We ran r2SCAN+rVV10 on P4/nmm BaHI(001) on Ia-3 In2O3(100) and found that its work per unit area to separate the interface into two free surfaces is 0.651 J/m², its smallest cross-interface atomic separation is 2.50 Å and its interfacial dipole is -0.511 eV.
We ran r2SCAN+rVV10 on TiN (100) (Fm-3m)/Au (111) (Fm-3m), fit 2 and found that its work per unit area to separate the interface into two free surfaces is 1.61 J/m², its smallest cross-interface atomic separation is 2.73 Å and its V_CPD is -2.43 eV.
When InSb (110) (F-43m)/HgCdO2 (100) (C2/m) is calculated with r2SCAN+rVV10, the work per unit area to separate the interface into two free surfaces is 0.836 J/m², the smallest cross-interface atomic separation is 2.20 Å and the interfacial dipole is 0.0673 eV.
When P63/mmc V2AlC(0001) on P6/mmm MgB2(0001), fit 2 is calculated with r2SCAN+rVV10, the work per unit area to separate the interface into two free surfaces is 5.97 J/m², the smallest cross-interface atomic separation is 2.08 Å and the V_CPD is -0.822 eV.
When FeAs2 (101) (Pnnm)/AlInP2 (100) (P-4m2) [zincblende (110)] is calculated with r2SCAN+rVV10, the work per unit area to separate the interface into two free surfaces is 1.67 J/m², the smallest cross-interface atomic separation is 2.33 Å and the interfacial dipole is -0.249 eV.
When Pnma Co2Si(001) on Fm-3m Au(110), fit 2 is calculated with r2SCAN+rVV10, the work per unit area to separate the interface into two free surfaces is 2.87 J/m², the smallest cross-interface atomic separation is 2.38 Å and the V_CPD is -0.344 eV.
We ran r2SCAN+rVV10 on NiSi (111) (Pnma)/InTe (100) (Fm-3m) and found that its work per unit area to separate the interface into two free surfaces is 1.69 J/m², its smallest cross-interface atomic separation is 2.45 Å and its V_CPD is 0.142 eV.
We ran r2SCAN+rVV10 on LiO (0001) (P63/mmc)/CaWO4 (101) (I41/a) and found that its work per unit area to separate the interface into two free surfaces is 1.20 J/m², its smallest cross-interface atomic separation is 1.78 Å and its interfacial dipole is -1.61 eV.
When SiGe (110) (F-43m)/ThOS (001) (P4/nmm) is calculated with r2SCAN+rVV10, the work per unit area to separate the interface into two free surfaces is 0.922 J/m², the smallest cross-interface atomic separation is 2.26 Å and the interfacial dipole is 0.245 eV.
We ran r2SCAN+rVV10 on ScSb (100) (Fm-3m)/Bi (01-15) (R-3m), fit 2 and found that its work per unit area to separate the interface into two free surfaces is 0.511 J/m², its smallest cross-interface atomic separation is 3.07 Å and its V_CPD is 0.285 eV.
We ran r2SCAN+rVV10 on Al (110) (Fm-3m)/ThIr5 (10-10) (P6/mmm), fit 2 and found that its work per unit area to separate the interface into two free surfaces is 4.80 J/m², its smallest cross-interface atomic separation is 2.39 Å and its V_CPD is -1.33 eV.
When Fm-3m Pt(111) on P41212 TeO2(101) is calculated with r2SCAN+rVV10 (remark: this method failed a lab check: work of separation), the work per unit area to separate the interface into two free surfaces is 0.971 J/m².
When ThSe2 (100) (Pnma)/MoTe2 (0001) (P63/mmc) is calculated with r2SCAN+rVV10, the work per unit area to separate the interface into two free surfaces is 0.243 J/m², the smallest cross-interface atomic separation is 3.51 Å and the interfacial dipole is 0.445 eV.
When Ia-3 Mg3P2(110) on F-43m BAs(110) is calculated with r2SCAN+rVV10, the work per unit area to separate the interface into two free surfaces is 1.06 J/m², the smallest cross-interface atomic separation is 1.99 Å and the interfacial dipole is -1.40 eV.
When LaBi (100) (Fm-3m)/W (110) (Im-3m) is calculated with r2SCAN+rVV10, the work per unit area to separate the interface into two free surfaces is 2.22 J/m², the smallest cross-interface atomic separation is 2.88 Å and the V_CPD is -1.26 eV.
We ran r2SCAN+rVV10 on C2/c V2Se9(110) on Fm-3m Ar(100) and found that its work per unit area to separate the interface into two free surfaces is 0.102 J/m², its smallest cross-interface atomic separation is 3.72 Å and its interfacial dipole is 0.101 eV.
When BaMoO3 (110) (Pm-3m)/HfO2 (10-1) (P21/c), fit 2 is calculated with r2SCAN+rVV10 (remark: this method failed a lab check: work of separation), the work per unit area to separate the interface into two free surfaces is 1.86 J/m².
When Sb2Te (0001) (P-3m1)/LiGa (111) (Fd-3m) is calculated with r2SCAN+rVV10, the work per unit area to separate the interface into two free surfaces is 0.643 J/m², the smallest cross-interface atomic separation is 2.86 Å and the V_CPD is 1.35 eV.
We ran r2SCAN+rVV10 on R-3m NaHF2(01-12) on F-43m InP(110) and found that its work per unit area to separate the interface into two free surfaces is 0.378 J/m², its smallest cross-interface atomic separation is 2.32 Å and its interfacial dipole is -1.37 eV.
When Dy (0001) (P63/mmc)/RbErS2 (10-14) (R-3m) is calculated with r2SCAN+rVV10 (remark: this method failed a lab check: work of separation), the work per unit area to separate the interface into two free surfaces is 0.942 J/m².
When MgO (100) (Fm-3m)/CsF (100) (Fm-3m) is calculated with r2SCAN+rVV10, the work per unit area to separate the interface into two free surfaces is 0.457 J/m², the smallest cross-interface atomic separation is 2.24 Å and the interfacial dipole is 2.56 eV.
We ran r2SCAN+rVV10 on F-43m GaN(110) on F-43m LiZnP(110) and found that its work per unit area to separate the interface into two free surfaces is 1.10 J/m², its smallest cross-interface atomic separation is 1.96 Å and its interfacial dipole is 0.498 eV.
We ran r2SCAN+rVV10 on the Pt (111)–Ga2O3 (100) (β-gallia type) interface (remark: this method failed a lab check: a work of adhesion's change between two substrates) and found that its reversible work per unit area to separate the interface into two free surfaces is 0.830 J/m², its work of adhesion (capped at twice the metal surface energy) is 0.834 J/m² and its wetting angle is 127 deg.
When P63/mmc MoS2(0001) on Immm K2PtS2(011) is calculated with r2SCAN+rVV10, the work per unit area to separate the interface into two free surfaces is 0.403 J/m², the smallest cross-interface atomic separation is 3.21 Å and the interfacial dipole is 1.52 eV.